Q: What does r2SCAN+rVV10 give for the band of the Si-H stretch of SiH2 bonded to two O (2 modes per cell) at the reacting site after the step O-SiH2(NHtBu)* + H2O → O-SiH2(OH)* + tBuNH2 (earlier: SiH2(NHtBu)2 binds at O-H and loses NHtBu as tBuNH2) on a-InGaZnO4 surface at a coverage of 6.9 OH/nm² (in-plane cell area of 1.2 nm²) (remark: not checked against measurements; one small patch, and a learned potential made the glass; the product may have lower forms)?
A: The integrated IR absorption intensity per cell, polarised along the surface normal is 25 km/mol.

Task: estimate the DFT-PBEsol result for the band of the Hf-N stretch of NH bonded to Hf and Si (one mode per cell) at the reacting site after the step N-H* + HfCl4 → N-HfCl3* + HCl on Si(100)-(2×1), with one NH2 and one H on each dimer, and every NH2 on the same side of the row (1.2 nm² cell) (remark: not checked against measurements; the product may have lower forms; rough, from few k-points).
Answer: IR intensity per cell summed over both in-plane directions 140 km/mol

Task: estimate the r2SCAN+rVV10 result for the band of the bend of NH bonded to two Si (the lower in wavenumber of 2 such; one mode per cell) at the reacting site before the step N-H* + N-Hf(NH2)3* → (N)2Hf(NH2)2* + NH3 (earlier: HfCl4 binds at N-H and loses Cl as HCl, then NH3 replaces the grafted group's Cl with NH2, releasing HCl (three times)) on β-Si3N4(0001) with NH2 and NH coverages of 6.0 and 6.0 nm⁻² (in-plane cell area of 1.5 nm²) (remark: not checked against measurements).
Answer: integrated IR absorption intensity per cell, polarised along the surface normal 1.4 km/mol

Task: estimate the r2SCAN+rVV10 result for the band of the rock of CH3 bonded to In (the highest in wavenumber of 3 such; one mode per cell) at the reacting site after the step InMe3 → InMe2* + Me* on clean (111) surface of rhodium (in-plane cell area of 1.0 nm²) (remark: not checked against measurements; the product may have lower forms).
Answer: integrated IR absorption intensity per cell, polarised along the surface normal 39 km/mol

Task: estimate the rev-vdW-DF2 result for the band of the rock of CH3 bonded to C (the highest in wavenumber of 5 such; 2 modes per cell) at the reacting site after the step O-SiMe3* + [AlMe2(OiPr)]2 → O-Al2Me3(OiPr)2* + SiMe4 (earlier: SiMe3(NMe2) binds at O-H and loses NMe2 as HNMe2) on α-cristobalite SiO2(101) surface with 4.9 single silanol groups per nm² (in-plane cell area of 1.6 nm²) (remark: not checked against measurements; the product may have lower forms).
Answer: integrated IR absorption intensity per cell, polarised along the surface normal 1.3 km/mol

Task: estimate the r2SCAN+rVV10 result for the band of the bend of GeH bonded to three Ge (10 modes per cell) at the reacting site before the step Ge-H* + Hf(NEtMe)4 → Ge-Hf(NEtMe)3* + HNEtMe on 2×1-reconstructed (100) face of germanium with one hydrogen atom chemisorbed on every dimer atom (in-plane cell area of 1.3 nm²) (remark: not checked against measurements).
Answer: integrated IR absorption intensity per cell, polarised along the surface normal 1.4 km/mol

Task: estimate the DFT-PBEsol result for the band of the symmetric Si-C stretch of CH3 bonded to Si (mixed with the Al-O stretch of O bonded to three Al and Si; one mode per cell) at the reacting site after the step SiMe3Cl → SiMe3* + Cl* on clean (0001) face of α-phase Al2O3 (in-plane cell area of 1.4 nm²) (remark: not checked against measurements; other bonds also changed, which the equation doesn't show; the product may have lower forms; less sure, as it couples to atoms that were held).
Answer: integrated IR absorption intensity per cell, polarised along the surface normal 5.1 km/mol

Task: estimate the DFT-PBEsol result for the band of the bend of OH bonded to two Hf (mixed with the antisymmetric Hf-O stretch of OH bonded to two Hf; the 5th highest in wavenumber of 5 such; one mode per cell) at the reacting site before the step O-H* + HfCl4 → O-HfCl3* + HCl on hydroxylated m-HfO2(001) surface at a bridging OH coverage of 7.6 nm⁻² (in-plane cell area of 1.1 nm²) (remark: not checked against measurements; less sure, as it couples to atoms that were held; rough, from few k-points).
Answer: IR intensity per cell summed over both in-plane directions 8.8 km/mol